DFT results

* aqueous cleavage of the Si-O bond of Si(OH)2-O in the ring Si(OH)2O(Si(OH)2O)2 (a cluster model of strained SiO2) by HF2⁻, 3 further explicit waters, etchant at 1 mol/L, associative path: B3LYP-D4/C-PCM (remark: this method missed its lab check) Gibbs energy rise at 25 °C (between the two points that set ωB97M-V's barrier) 58.0 kJ/mol
* Si-O bond breaking by H2F3⁻ in the water-solvated Si(OSiH3)2(CH3)-OSiH3 cluster model of a low-permittivity organosilicate, 3 further explicit waters, etchant at 1 mol/L, associative path: B3LYP-D4/C-PCM (remark: this method missed its lab check) Gibbs energy rise at 25 °C (between the two points that set ωB97M-V's barrier) 85.2 kJ/mol
* Si–Si bond rupture on H₂O attack in aqueous medium (silicon represented by the cluster SiH2(OH)–SiH2F), 3 further explicit waters, in pure water, associative path: B3LYP-D4/C-PCM (remark: this method missed its lab check) Gibbs energy rise at 25 °C (between the two points that set ωB97M-V's barrier) 104.1 kJ/mol
* the aqueous cleavage of the In-O bond of InF2(H2O)-OIn(OH)2(H2O) (a cluster model of In2O3) by HF, 3 further explicit waters, etchant at 1 mol/L, a path on which the metal first binds the new group: B3LYP-D4/C-PCM (remark: this method missed its lab check; the metal has fewer neighbors than in many solids, so may react far more easily than its film; the metal may hold too few waters; ωB97M-V's barriers on metals are below measured ones; forms with a further bridge, which can be much lower, were left out) Gibbs energy rise at 25 °C (between the two points that set ωB97M-V's barrier) 45.4 kJ/mol
* Si-O bond breaking by HF2⁻(aq) in SiO2 modeled as a Si(OH)F2-OSiH3 cluster, 6 further explicit waters, etchant at 1 mol/L, associative path: B3LYP-D4/C-PCM (remark: this method missed its lab check) Gibbs energy rise at 25 °C (between the two points that set ωB97M-V's barrier) 30.8 kJ/mol
* the aqueous cleavage of the Si-O bond of Si(OH)2F-OSi(OH)3 (a cluster model of SiO2) by H2F3⁻, 3 further explicit waters, etchant at 1 mol/L, associative path: B3LYP-D4/C-PCM (remark: this method missed its lab check) Gibbs energy rise at 25 °C (between the two points that set ωB97M-V's barrier) 27.8 kJ/mol
* H3PO4 attack on a TiF3-OTi(OH)3 cluster representing TiO2 with Ti–O bond rupture in aqueous medium, 3 further explicit waters, etchant at 1 mol/L, a path on which the metal first binds the new group: B3LYP-D4/C-PCM (remark: this method missed its lab check; the metal has fewer neighbors than in many solids, so may react far more easily than its film; the metal may hold too few waters; ωB97M-V's barriers on metals are below measured ones; forms with a further bridge, which can be much lower, were left out) Gibbs energy rise at 25 °C (between the two points that set ωB97M-V's barrier) 42.1 kJ/mol
* Si-O bond breaking by OH⁻(aq) in SiO2 modeled as a Si(OH)2F-OSi(OH)3 cluster, 1 further explicit water, etchant at 1 mol/L, associative path: B3LYP-D4/C-PCM (remark: this method missed its lab check; with so few waters the separated reactants lie too high, so the etchant seems too reactive) Gibbs energy rise at 25 °C (between the two points that set ωB97M-V's barrier) 53.2 kJ/mol
* Ge–Ge oxidation by H2O2(aq) in the Ge(GeH3)3-GeH3 cluster model of Ge, 3 further explicit waters, etchant at 1 mol/L, one-step oxidation: B3LYP-D4/C-PCM (remark: this method missed its lab check; B3LYP-D4 and ωB97M-V disagree, so the saddle may be misplaced; ωB97M-V's barriers for Ge and SiGe are far above those from measured etch rates) Gibbs energy rise at 25 °C (between the two points that set ωB97M-V's barrier) 144.4 kJ/mol
* H2PO4⁻-mediated Si–N bond breaking in the Si(OH)3-N(SiH3)2 cluster model of silicon nitride in water, 3 further explicit waters, etchant at 1 mol/L, associative path: B3LYP-D4/C-PCM (remark: this method missed its lab check; ωB97M-V's Si-N barriers are far below those from measured etch rates) Gibbs energy rise at 25 °C (between the two points that set ωB97M-V's barrier) 69.3 kJ/mol
* aqueous-phase oxidation of Ge(SiH3)(OH)2-SiH3 (a cluster representing SiGe) at the Ge-Si bond by the HO2⁻ ion, no further explicit waters, etchant at 1 mol/L, multistep oxidation: B3LYP-D4/C-PCM (remark: this method missed its lab check; with so few waters the separated reactants lie too high, so the etchant seems too reactive; ωB97M-V's barriers for Ge and SiGe are far above those from measured etch rates) Gibbs energy rise at 25 °C (between the two points that set ωB97M-V's barrier) 31.6 kJ/mol
* aqueous cleavage of the As-O bond of As(OH)2-OAs(OH)2 (a cluster model of the native oxide of a III-V compound of As) by HF with H3O⁺, 3 further explicit waters, etchant at 1 mol/L, its parts already together, direct path with no adduct: B3LYP-D4/C-PCM (remark: this method missed its lab check) Gibbs energy rise at 25 °C (between the two points that set ωB97M-V's barrier) 38.0 kJ/mol